Simulation summary

CuNiF$_{5}$ (No. 2), (01$\bar{1}$) facet, F-terminated, with F and CuNiF beneath; r2SCAN; vacuum work function: 8.62 eV
Sr5Cd2Sb5F (Cmcm), (100) surface, ending in Sr5Cd2Sb5F over Sr5Cd2Sb5F; r²SCAN+rVV10; vacuum work function: 3.47 eV
SrMgIn$_{3}$ (No. 119), (112) facet, In-terminated, with SrMgIn beneath; r2SCAN; vacuum work function: 3.81 eV
La2Mg4CoCu (Amm2), (100) surface, ending in half a plane of LaCo over Mg; r2SCAN; vacuum work function: 2.65 eV
LaCo$_{5}$ (No. 74), (010) facet, LaCo-terminated, with Co beneath; r2SCAN; vacuum work function: 2.75 eV
β-CdP2 (P43212), (101) surface, ending in CdP over P; r2SCAN; vacuum work function: 4.95 eV
antiperovskite Co$_{3}$InN, (100) facet, CoIn-terminated, with Co$_{2}$N beneath; r2SCAN; vacuum work function: 4.38 eV
Hf$_{3}$Nb$_{2}$Ga$_{3}$ (No. 193), (10$\bar{1}$1) facet, terminated by half a plane of Hf, with Ga beneath; r2SCAN; vacuum work function: 3.73 eV
NdPt$_{5}$ (No. 191), (10$\bar{1}$0) facet, Pt-terminated, with 2 Pt beneath; r2SCAN; vacuum work function: 5.48 eV
Sr$_{3}$Mn$_{2}$WO$_{9}$ (No. 164), (0001) facet, terminated by half a plane of Mn, with Sr beneath; r2SCAN; vacuum work function: 2.40 eV
La$_{3}$In$_{5}$ (No. 63), (001) facet, LaIn$_{3}$-terminated, with In beneath; r2SCAN; vacuum work function: 3.59 eV
Rh2CuGa (Fm-3m), (111) surface, ending in Ga over Rh; r2SCAN; vacuum work function: 4.65 eV
EuGe$_{2}$ (No. 65), (111) facet, Ge-terminated, with Eu beneath; r2SCAN; vacuum work function: 3.86 eV
ScFe$_{6}$Sn$_{6}$ (No. 191), (0001) facet, terminated by 2 Sn, with Sn beneath; r2SCAN; vacuum work function: 4.57 eV
NbZnAl (No. 74), (101) facet, ZnAl$_{2}$-terminated, with Nb beneath; r2SCAN; vacuum work function: 4.60 eV
Ho$_{2}$Au$_{2}$Sn (No. 136), (001) facet, terminated by half a plane of Au, with Sn beneath; r2SCAN; vacuum work function: 4.41 eV
Ta$_{4}$Mn$_{3}$Fe (No. 47), (011) facet, TaMn-terminated, with TaMn and TaMn beneath; r2SCAN; vacuum work function: 3.86 eV
Y$_{7}$In$_{3}$N$_{2}$ (No. 65), (001) facet, Y$_{2}$In$_{3}$-terminated, with Y$_{5}$N$_{2}$ beneath; r2SCAN; vacuum work function: 3.20 eV
SrMg$_{4}$Ga (No. 63), (010) facet, terminated by 2 Mg, with Mg beneath; r2SCAN; vacuum work function: 3.46 eV
Ta$_{4}$MoFe (No. 123), (100) facet, Ta$_{2}$Mo-terminated, with Ta$_{2}$Fe beneath; r2SCAN; vacuum work function: 3.91 eV
Sr2PtGa3 (P-6m2), (0001) surface, ending in 2 Ga over Sr; r2SCAN; vacuum work function: 4.68 eV
YWN$_{2}$ (No. 62), (112) facet, N-terminated, with N and YW beneath; r2SCAN; vacuum work function: 3.59 eV
La5P4Se (Immm), (011) surface, ending in La over P, La, P, La, P, La and P; r²SCAN+rVV10; vacuum work function: 2.59 eV
Y$_{2}$Ir$_{5}$B$_{4}$ (No. 69), (111) facet, terminated by half a plane of Ir, with Y beneath; r2SCAN; vacuum work function: 3.89 eV
Zr$_{5}$TiZn$_{4}$ (No. 123), (001) facet, Zr-terminated, with Ti beneath; r2SCAN; vacuum work function: 3.21 eV
Cu$_{2}$CdSnTe$_{3}$Se (No. 8), (010) facet, Cu-terminated, with 2 Te beneath; r²SCAN+rVV10; vacuum work function: 5.33 eV
Ca2PdAuAl4 (Amm2), (100) surface, ending in Al over Al and CaPd; r2SCAN; vacuum work function: 4.28 eV
Ag3SbF12 (P-1), (001) surface, ending in half a plane of F over F and 2 F; r2SCAN; vacuum work function: 8.88 eV
MoCo$_{3}$Al$_{2}$ (No. 123), (100) facet, terminated by half a plane of Co, with MoAl$_{2}$ beneath; r2SCAN; vacuum work function: 4.15 eV
LaCuGa$_{3}$ (No. 107), (112) facet, Ga-terminated, with LaGa$_{2}$ beneath; r2SCAN; vacuum work function: 3.91 eV
YCu$_{4}$In (No. 216), (111) facet, terminated by 3 Cu, with In beneath; r2SCAN; vacuum work function: 4.23 eV
Ca$_{4}$ScZn$_{5}$ (No. 123), (001) facet, Zn-terminated, with Ca and Zn beneath; r2SCAN; vacuum work function: 3.75 eV